Computed values

DFT (r2SCAN) run on ordered Cs₀.₄Rb₀.₄K₀.₂F [P4₂/m], metal: Ca, role: anode finished: V_avg (vs. Ca, lower cutoff 0.05 V) = 0.61 V, Ca storage capacity down to 0.05 V = 235 mAh/g, volume expansion on discharge to 0.05 V vs. Ca metal = 159 %